According to r2SCAN+rVV10, PbInI2Cl [Cmcm] has an electron density of states mass of 0.74 m_e, an effective density of conduction states at 300 K of 1.6e+19 per cm³, a distance to the next conduction band of 0.04 eV, a hole mass of 1.0 m_e, a hole density of states mass of 1.8 m_e and an effective density of valence states at 300 K of 6.1e+19 per cm³. At the r²SCAN level, Sc3AuC [I4/mcm] shows a reflectance (450 nm) of 44 %, a reflectance (550 nm) of 46 %, a reflectance (633 nm) of 39 % and a reflectance (650 nm) of 38 %. According to r²SCAN, ScMn2Ge2 [I4/mmm] has a resistivity times mean free path along worst axis of 26.8 ×10⁻¹⁶ Ω m². According to r2SCAN+rVV10, BaInAs [P3m1] has a hole mass (in the ab plane) of 0.37 m_e and a hole mass (along c) of 0.31 m_e. According to r²SCAN, TbNb6Sn6 [P6/mmm] has a states at the Fermi level per eV per atom of its element (Tb 5d) of 0.11, a states at the Fermi level per eV per atom of its element (Nb 4d) of 0.27, a states at the Fermi level per eV per atom of its element (Sn 5s) of 0.009 and a states at the Fermi level per eV per atom of its element (Sn 5p) of 0.063. At the r²SCAN level, CaSiTeO6 [P-31c] shows a distance to the next valence band of 0.00 eV. At the r2SCAN+SOC level, SnGe4Te4Se [R3m] shows a valence spin splitting of 130 meV, a conduction spin splitting of 53 meV and a conduction spin splitting coefficient α of 1.2 eV Å. According to r2SCAN+rVV10 shifted to the HSE06 gap, RbSrAsCl6 [P312] has an onset of direct absorption at 1 per μm of 4.56 eV, a computed onset above band gap of 0.06 eV, an onset of direct absorption at 10 per μm of 4.61 eV, a direct absorption at 589 nm of 0.00 per μm and an efficiency of an ideal solar cell 0.5 μm thick by direct absorption of 0.0 %.